Simulation summary

r2SCAN+rVV10 run on Pd5As3 (space group P21/m, #11) finished: ΔH_f = -0.4 eV atom⁻¹
DFT (r2SCAN) run on Sc3GaN4 (space group Pmn21, #31) finished: cell volume per atom = 12 Å³ per atom